Simulation summary

Zr₂ZnO in Cmcm, No. 63 | optB88-vdW | density of states within about 0.4 eV of the Fermi level 0.531 states/eV per atom
FeCr₂Se₄ (110) surface in C2/m, No. 12, slab thickness = 13.6 Å | PBEsol | surface energy 0.8 J/m2
Sr₄Sn₃Si in Pmm2, No. 25 | LDA | calculated band gap 0.0 eV
MnIr3Al2 in P-3m1, (10-10) surface, 3.7 Å film | r2SCAN+SOC | work function 4.6 eV
Ag₂InGaTe₄ in I-42m, No. 121, neutral vacant Te site, 32 atoms per supercell, pure elements as reference | HSE06 (remark: doubtful: it includes the strain energy of another functional's geometry) | formation energy 2.3 eV
Ta₂W₂Se₇Te in Pm, No. 6, neutral vacant W site (next to 4 Se and 2 Te), supercell size: 24 atoms | r²SCAN | density of states within about 0.4 eV of the Fermi level 0.352 states/eV per atom
B3NPAs in Cm, neutral B-on-As antisite, 24-atom cell | PBEsol | density of states within about 0.4 eV of the Fermi level 0.091 states/eV per atom
TiMo₂S₆ in Cm, No. 8 | LDA | density of states within about 0.4 eV of the Fermi level 0.404 states/eV per atom